Calculated properties

At the DFT-HSE06 level, an O vacancy holding one H (charge 0; as H on metal; the missing O was bonded to 2 In and 1 Ga; nearest metals Ga at 2.0 Å, In at 2.0 Å, In at 2.1 Å, In at 3.7 Å and Ga at 3.7 Å) in amorphous In-Ga-O with In:Ga = 1:1 (remark: not checked against measurements; a learned potential made the glass; it may ionize in a larger cell) shows an energy relative to the average of the two neighboring charge states (positive if this form is never stable) of 0.73 eV.

According to PBEsol on HSE06 geometries, Au substituting for Hf in HfZrO₄ (HZO) (space group Pc) (polar orthorhombic phase, Hf and Zr in alternate (001) planes, charge -2, spin 1/2, about C1 symmetry, nucleus: O with 2 Zr at 2.10 to 2.30 Å and 2 Hf at 2.15 to 2.23 Å, 4.46 Å from the atom with the most spin) has a ¹⁷O Fermi contact term of -3.82 MHz, an axial component of the ¹⁷O hyperfine tensor, (A∥ − A_iso)/2 of -1.84 MHz, a quadrupolar coupling constant χ of oxygen-17 of -1.36 MHz and a N↑ − N↓ in the atom's Voronoi cell of 0.012 electrons.

At the r2SCAN on HSE06 geometries level, Li at a substitutional site in cubic C (carbon) (space group Fd-3m) (charge +1, spin 1, about C3v symmetry, nucleus: Li with 10 C at 1.73 to 2.43 Å, part of the defect, 1.73 Å from the atom with the most spin) (remark: may be spin-contaminated) shows an a_iso(⁷Li) of 70.7 MHz, a dipolar HFCC A_dip of ⁷Li (A∥ = A_iso + 2A_dip) of -6.17 MHz, a ⁷Li quadrupole coupling constant (QCC) of -0.08 MHz and a N↑ − N↓ in the atom's Voronoi cell of 0.210 electrons.

According to HSEsol, a Ca–Si defect pair (Ca_Ga–Si_Ga) in β-gallium oxide (space group C2/m) (in its lowest form at each charge) (remark: not checked against measurements) has a charge-state transition level (0/+1) referenced to the VBM of 0.43 eV, a pressure coefficient of ε(+1/0) − EV of -3 meV/GPa and a pressure coefficient of the depth of the (+1/0) charge transition level below the conduction band edge of 47 meV/GPa.

According to DD-r2SCAN, Sb substituting for Ga in GaP (gallium phosphide) (net spin 0 μB at charge 0 and 1 μB at charge -1) has a charge-state transition level (−1/0) referenced to the VBM of 2.15 eV and a charge-state transition level (−1/0) under the CBM of 0.20 eV.

At the RPBE//r2SCAN+rVV10 level, the reaction BH3(g) → BH2* + H* (dissociative adsorption) at two top atoms that face each other across a trough (bare Si and bare Si) on otherwise H-covered Si(110) (1.25 nm² cell) (remark: not checked against measurements) shows an energy of the product relative to the separated reactants of -1.80 eV.

According to HISS + one-dimensional multiphonon theory with HSE06 coupling, Rh substituting for Ga in CuAu-I ordered As₂GaIn (space group P-4m2) (net spin 1 μB at charge +1 and 2 μB at charge 0) (remark: the spin is unsure; from an extrapolated curve; such values missed their lab check badly, and real capture can be far faster) has a direct multiphonon-emission cross section for valence-band hole capture at 300 K, q = 0 of 4.5e-14 cm².

At the DFT-r2SCAN level, hexagonal WC (tungsten carbide) (space group P-6m2) (WC-type structure, in compression along [10-10], other stresses relaxed) (remark: past the first instability in r2SCAN) shows a deformation energy (16% compressive strain) of 648.9 meV per atom, a deformation energy (17% compressive strain) of 727.4 meV per atom and a deformation energy (18% compressive strain) of 802.3 meV per atom.

According to TASK on r2SCAN geometries, AlAs (space group F-43m) doped with 6.8×10²⁰ cm⁻³ Be occupying 3.12% of the Al sublattice (periodic array of neutral dopants, at the undoped r2SCAN lattice, no spin-orbit coupling) (remark: not checked against measurements) has a rigid-band Fermi energy measured downward from the valence band edge of the dopant-free host at matched hole density of 0.145 eV and an electronic density of states at EF from the undoped band structure, held rigid with the same number of valence band holes of 6.9e+21 per eV per cm³.

At the RPBE//rev-vdW-DF2 level, the SiH₂Cl adsorbate on a tetragonal WSi₂(112) slab with Si termination and a pre-existing F adlayer of 12.1 atoms nm⁻² (1.24 nm² cell) (remark: the same calculation in rev-vdW-DF2 missed its lab check on clean surfaces; the surface itself rearranges; the layer rearranges into a higher form than its reference, and a lower one may exist; the layer has a lower arrangement that the search missed; the search may have missed a lower arrangement of the layer; may include a further rebuilding of the surface) shows an E_form (ref. SiH₄(g), HCl(g), H₂(g)) of -0.18 eV and a ΔE_ads relative to the clean surface (positive = weaker adsorption) of 1.03 eV.

At the ωB97X-D3(BJ) level, the gas-phase protolysis of dicarbonyl(cyclopentadienyl)rhodium(I) with CH₃SH to Rh(CH₃S)(CO)₂ + CpH shows a reaction entropy ΔSr (298 K, 1 bar) of -1.7 J/(mol K) and a ZPE correction to ΔH_rxn of 2.3 kJ mol⁻¹.

At the DFT-r2SCAN level, an O atom (of a hydroxyl; neighbours Zn at 2.03 Å (which has 3 O), Zn at 2.10 Å (3 O), Zn at 2.10 Å (4 O); H at 1.010 Å; 1.01 Å from the defect) at interstitial H (charge -1; as a hydroxyl; nearest metals Zn at 2.5 Å, Ga at 2.7 Å, Zn at 2.7 Å, In at 2.9 Å and In at 2.9 Å) in amorphous oxide with a metal composition of In:Ga:Zn = 2:1:3 (remark: such values missed their lab check; a learned potential made the glass; it may ionize in a larger cell; metals trap two of the electrons, and in HSE06 such forms are almost never as stable as charge +1; includes a lasting rearrangement of the glass) shows a ¹⁷O quadrupole coupling constant (C_Q) of -4.60 MHz and a quadrupolar asymmetry parameter ηQ of 0.36.

According to HISS, aluminum substituting for silicon with added hydrogen close to the interface of SiO₂ with the (0001) and (000-1) faces of 4H-SiC (5.9 Å into the 4H-SiC from interface 1, the Si face, (0001), of 4H-SiC against SiO2) (remark: one site in one model; shallow levels aren't counted) has a stable charge state across the 4H-SiC band gap of 0.00 e.

At the r2SCAN on HSE06 geometries level, a Zr–Zr defect pair (Zr_Si–Zr_Si) in α-quartz silica (charge -1, spin 1/2, about C1 symmetry, nucleus: Zr with 4 O at 1.93 to 1.97 Å, part of the defect, 3.06 Å from the atom with the most spin) (remark: hardly checked against measurements for such a metal; a lower, rearranged state exists; the orbital term is left out, and may be large; the isotropic part lacks core polarization; in a test radical the isotropic part was over 25% off the all-electron value) shows a Zr-91 spin-dipolar hyperfine constant A_dip (A∥ = A_iso + 2A_dip) of -14.6 MHz.

According to PBEsol ΔSCF on HSE06 geometries, an O atom (bonded to 3 Al at 1.82 to 1.87 Å; 2.0 Å from the defect's centre; 1.3 Å into the amorphous Al2O3 from the interface) at an O vacancy (charge +2; 0.6 Å into the amorphous In3GaZn2O8 from the interface) in a stack of amorphous Al2O3 on amorphous In3GaZn2O8 (remark: atoms' shifts narrowly missed their lab check; one small model of the interface; includes a wider rearrangement of the stack; atoms move off their sites) has an O 1s chemical shift from the average binding energy in the bulk-like region of the amorphous Al₂O₃ in the absence of the defect of 1.12 eV, an O 1s binding energy shift due to initial-state effects, relative to the line averaged over the interior of the amorphous Al₂O₃ before the defect is introduced of 1.32 eV and a final-state term in ΔEB(O 1s), taking the interior mean of the defect-free amorphous Al₂O₃ as zero of -0.20 eV.

According to harmonic transition-state theory on RPBE//rev-vdW-DF2, the reaction Ru(cymene)(tmm)* → Ru(cyclo[C(CH(CH3)2)CHCHC(CH2)CHCH])(tmm)* + H* on Ru(0001) precovered with 7.5 O per nm² (1.59 nm² cell, cymene: p-cymene, tmm: trimethylenemethane) (remark: the barrier may be too high, as the path starts above the reactants' lowest state; any barrier to entering the layer is left out; may be too fast, as any rise to the separated fragments isn't counted) has a common logarithm of the reaction probability per surface collision from the gas phase at 300 °C, layer blocking not included of -24.2.

At the DFT-r2SCAN level, F_i defect in amorphous In-Ga-Zn oxide, cation ratio In:Ga:Zn = 3:2:1 (remark: a learned potential made the glass; not checked against measurements; a lower hop is often missed; one hop doesn't show how mobile it is) shows a standard deviation over sites of the lowest single-hop barrier for F migration, charge -1 of 0.33 eV.

At the PW6B95-D3(BJ)//ωB97X-D3(BJ) level, the product-side complex of the gas-phase protolysis Ta(N(CH₃)₂)5 + N₂H₄ = Ta(N(CH₃)₂)4(NH₂NH) + HN(CH₃)₂ (singlet) (remark: not checked against measurements) shows a H_rel (298 K, separated reactants as zero) of -53.9 kJ mol⁻¹.

According to HSE06-D3(BJ)//r2SCAN+rVV10, the reaction Sr(OiPr)2* → Sr vacancy + Sr(OiPr)2(g) at a top Sr atom (originally bonded to 7 F) on (111) facet of SrF₂ (1.29 nm² cell) (remark: not checked against measurements) has a desorption energy of the etching product of 6.85 eV.

At the RPBE on r2SCAN geometries level, Ge diffusing by the vacancy mechanism in cubic RuAl (ruthenium aluminide) (space group Pm-3m) (starting from Ge on Ru's site and a vacancy of Ru, whose lowest pair has Ge moved to Al's site, rich limits set by the pure elements or spontaneous vacancies, ignoring other compounds) (remark: the same calculation in r2SCAN missed its lab check; an upper bound; diffusion in real samples may be far faster) shows an activation energy of diffusion with equilibrium vacancies, Ru-rich of 3.22 eV and an activation energy of diffusion with equilibrium vacancies, Al-rich of 1.95 eV.

At the r2SCAN+rVV10 level, a short-circuited CoAl(001)/Zn₀.₆₇Mg₀.₃₃O(0001)/CoAl(001) capacitor with a wurtzite film and Al-terminated electrodes (8 cation planes thick, ordered alloy with zigzag chains of the rarer cation, CsCl-type CoAl strained to fit the film, single domain, at the interface that the polarization points toward) (remark: not checked against measurements; an interface reacted; the film reconstructed here) shows a Mg(film)–Al(electrode) contacts per unit interface area of 6.1 per nm², a min. contact length (film Mg to electrode Al) of 2.98 Å and a mean interfacial bond length between film Mg and electrode Al of 3.05 Å.

At the optB88-vdW//rev-vdW-DF2 level, the reaction Cu(hfac)2* → Cu(CF3C(O)CC(CF3)O)(hfac)* + H* on Al-terminated θ-CuAl2(001) precovered with 2.7 C2H5 per nm² (1.83 nm² cell, hfac: hexafluoroacetylacetonate) (remark: the same calculation in rev-vdW-DF2 missed its lab check on clean surfaces' barriers; the surface itself rearranges; a lower path, on which other bonds change too, may exist; it binds differently on the clean surface; further bonds break past the saddle) shows a ΔΔE_TS (covered − clean, each vs. gas phase) of 0.96 eV.

At the ωB97M-V/SMD//B3LYP-D4 level, the fourth transition state in the aqueous cleavage of the Si-O bond of SiF3-OGa(OH)2(H2O) (a cluster model of a silicate of Ga) by HF (3 further explicit waters, etchant at 1 mol/L, associative path; at this point: H transfer) shows a Wiberg bond index of the Si–O bond to the leaving group of 0.44, an IAO net charge q(Si) of the central atom of 1.98 e and an IAO partial charge of the leaving oxygen atom of -0.81 e.

At the r2SCAN+rVV10 level, a surface Hf atom (bonded to 6 O, and to F of the adsorbate; 1.1 Å below the adsorbate-free surface's top heavy atom) beside reacted hexafluorobutadiene (turned into C4HF6 (with H from the slab, on Hf and O)) on hydroxylated monoclinic HfO2(001), with 7.6 bridging OH per nm² (coverage 0.95 per nm²) (remark: other products may be lower) shows a shortest Hf–O bond length of 2.02 Å, a distance from Hf to its farthest bonded O neighbor of 2.32 Å and a distance from surface Hf to the bonded F atom of the adsorbate of 2.45 Å.